First-principles data

With hybrid DFT (HSE06), we obtain for the (11$\bar{2}$0) surface of Au$_{2}$SnSb (gold tin antimonide) in No. 166 (8.1 Å film) (remark: doubtful: it includes the strain energy of another functional's geometry) a surface energy of 0.58 J/m2. With hybrid DFT (HSE06), we obtain for MnFeCu$_{2}$Te$_{4}$ (manganese iron copper telluride) in No. 111 (remark: not the ground state; doubtful: it includes the strain energy of another functional's geometry) an energy of mixing from MnCu3Te4 and MnFe3Te4 in the P-43m structure of -114.1 meV/atom.